* the aqueous cleavage of the Si-O bond of Si(OH)2F-OSiH3 (a cluster model of SiO2) by HF2⁻, 2 further explicit waters, etchant at 1 mol/L, associative path: PBE0-D3(BJ)/SMD//B3LYP-D4 (remark: this method missed its lab check; in ωB97M-V/SMD it lies below a neighboring minimum, so is no barrier from that side; the vibrations don't confirm a saddle) Gibbs free energy change from the isolated reactants to the second transition state (hydrogen transfer) at 25 °C 25.8 kJ mol⁻¹
* reaction SiH2I2* → SiH2I* + I* on Si-terminated CoSi2(111) precovered with 2.7 Me-amd per nm², 1.49 nm² cell, Me-amd: N,N'-dimethylacetamidinate: optB88-vdW//rev-vdW-DF2 (remark: the same calculation in rev-vdW-DF2 missed its lab check on clean surfaces' barriers; the layer has a lower arrangement that the search missed; the barrier may be too low, as DFT didn't follow the whole path) activation barrier relative to the adsorbed reactant 0.28 eV, transition-state level on the energy profile, with the gas-phase reactant as zero -0.60 eV
* Si(100)-(2×1) in the aligned arrangement of OH and H, one of each per dimer, the OH all on the same side of the row, recoil ejection of Si from the surface, kick along the outward normal to the Si atom, which has 4 Si-Si bonds to the surface and lies 3.26 Å below the highest atom, 1.18 nm² cell at 0 K: RPBE on r2SCAN geometries (remark: the same calculation in r2SCAN missed its lab check on differences between elements' cohesive energies) unrelaxed binding energy of Si (cost of removal as a neutral atom, all atoms fixed) 8.24 eV
* cleavage of the Si–O bond by HF in water for the SiF3-OSiH3 cluster model of SiO2, 4 further explicit waters, etchant at 1 mol/L, associative path: ωB97M-V/SMD//B3LYP-D4 (remark: this method missed its lab check) Eel(reactant complex) − Eel(separated reactants) -29.1 kJ mol⁻¹, electronic energy of formation of the first intermediate (adduct) from the isolated reactants -77.0 kJ mol⁻¹, E_elec of the Si–O bond-forming transition state TS2 relative to the sum of the isolated reactant energies -54.2 kJ mol⁻¹, E_elec rel. to isolated reactants (2nd intermediate, adduct) -77.2 kJ mol⁻¹, relative electronic energy of TS3 (H transfer, separated reactants set to zero) -69.4 kJ mol⁻¹, ΔE(IM3, adduct) relative to separated reactants -81.7 kJ mol⁻¹
* pristine (0001) facet of hexagonal-phase La2O3, Cl atom (in ClH2Si; bonded to Si, and to La of the surface) of reacted SiH2Cl2 (split into ClH2Si (on La and O) and Cl (on La)), coverage 0.83 per nm²: r2SCAN ΔSCF on r2SCAN+rVV10 geometries (remark: not checked against measurements; other products may be lower) initial-state component of the Cl 2p3/2 binding energy shift with respect to Cl bound to Si in gaseous SiH2Cl2 -0.81 eV
* clean (110) surface of tungsten, C atom (bonded to H, 2 C and Ru; one of 5 alike) of intact adsorbed RuCpEt(CO)2, coverage 0.88 per nm²: r2SCAN on r2SCAN+rVV10 geometries Bader effective charge of carbon in the ground state -0.12 e, spread of initial-state C 1s binding-energy shifts over like sites (maximum minus minimum) 0.16 eV
* am-Ga2O3, Ga atom (bonded to 4 O and 1 H; to 4 O without the defect; 1.76 Å from the defect) at an O vacancy holding two H (charge +2; as one H on metal and a hydroxyl; the missing O was bonded to 3 Ga; nearest metals Ga at 1.8 Å, Ga at 1.8 Å, Ga at 2.3 Å, Ga at 2.9 Å and Ga at 3.3 Å): LAK on r2SCAN geometries (remark: such values missed their lab check; a learned potential made the glass) gallium-71 quadrupolar coupling C_Q -18.4 MHz
* gaseous FeH(CO), name: carbonylhydridoiron: binary-encounter-Bethe (BEB) theory on G0W0 levels//ωB97X-D3(BJ) (remark: not checked against measurements) electron-impact total ionization cross section (TICS) at 70 eV 7.61 Å², electron-impact total ionization cross section (TICS) at 100 eV 7.71 Å², electron-impact total ionization cross section (TICS) at 200 eV 6.71 Å², electron-impact total ionization cross section (TICS) at 500 eV 4.35 Å², electron-impact total ionization cross section (TICS) at 1000 eV 2.77 Å²
* gas-phase abstraction Pt(MeCp)(CH3)3 + O → Pt(cyclo[C(CH2)CHCHCHCH])(CH3)3 + OH: ωB97X-D3(BJ) ΔS_act at 298 K and 1 bar (triplet PES, separated reactants as reference) -125.0 J/(mol K), zero-point component of ΔH‡ for the S = 1 pathway vs. separated reactants -13.1 kJ mol⁻¹
* Cr impurity at the Sigma 11 (113) symmetric tilt boundary about [1-10] in fcc Ir, substituting for Ir 1.3 Å from the boundary plane, one solute atom per 0.86 nm²: DFT (r2SCAN) (remark: this method missed its lab check) segregation energy ΔE_seg from a bulk Ir substitutional site (negative if bound) 0.00 eV
* SiO2(101) (α-cristobalite, 4.9 single silanols/nm²), band of the Si-O stretch of OH bonded to Si (mixed with the bend of OH bonded to Si; motion of the slab's own bonds; the higher in wavenumber of 2 such; one mode per cell) at the reacting site after the step O-HfCl2(OH)* + H2O → O-HfCl(OH)2* + HCl (earlier: HfCl4 binds at O-H and loses Cl as HCl, then H2O replaces the grafted group's Cl with OH, releasing HCl), 1.6 nm² cell: rev-vdW-DF2 (remark: such values missed their lab check in r2SCAN+rVV10; the product may have lower forms) harmonic vibrational wavenumber ν̃ 984 cm^-1
* SiH3CH3* → SiH2CH3* + H* on Mo3Si(110), Si-terminated, 7.4 CH3 nm⁻² precoverage, 1.35 nm² cell: optB88-vdW//rev-vdW-DF2 (remark: the same calculation in rev-vdW-DF2 missed its lab check on clean surfaces' barriers; the layer rearranges into a higher form than its reference, and a lower one may exist; the layer has a lower arrangement that the search missed) activation barrier relative to the adsorbed reactant 0.25 eV
* c-BP, interstitial C, neutral: r2SCAN + T-matrix (remark: not checked against measurements) minimum resonant phonon-scattering frequency, sharp or broad, from the phase shifts δ(ω) 5.1 THz
* Hf2Si2O5N2 in non-crystalline form, reaction Si-O + HCl → Si-Cl + H-O of one molecule with one Si-O bond, at one 1.62 Å bond picked as typical, with the attacked Si bonded to 4 O, and the leaving O to 1 Si and 2 Hf at angles of 125° and 126° to the bond: r2SCAN+rVV10 (remark: a learned potential made the glass; other bonds change too; the molecule falls apart with no barrier; the attacked bond doesn't fully break) ΔZPE of reaction (vs. free molecule + bare glass) 0.14 eV
* the gas-phase dissociation NiMe2(tmeda) → NiMe(tmeda) + CH3, tmeda: tetramethylethylenediamine: PBE0-D3(BJ)//ωB97X-D3(BJ) (remark: not checked against measurements) bond dissociation energy at 0 K 1.83 eV
* B1 MgO in which 2 Mg atoms are replaced by Ti and 4 more by Li, in 16 formula units, lowest arrangement found, stress-free, space group C2/m: r2SCAN+rVV10 (remark: not checked against measurements) effective coordination number (ECN) of magnesium 5.9, maximum Mg displacement from the ideal position 0.07 Å, average Li bond length 2.122 Å, minimum bond length around Li 2.020 Å, effective coordination number (ECN) of lithium 5.7, maximum Li displacement from the ideal position 0.13 Å